Computed values

CH<sub>3</sub>CH<sub>2</sub>I(ads) → C<sub>2</sub>H<sub>5</sub>(ads) + I(ads) on Ru(0001) at a CH<sub>2</sub>CHCH<sub>2</sub> precoverage of 2.9 nm⁻² (cell cross-section 1.02 nm^2) was studied in RPBE//rev-vdW-DF2 (remark: the program warned about an electronic state; any barrier to entering the layer is left out), where its energy of the transition state relative to the gas-phase reactant equals 0.44 eV.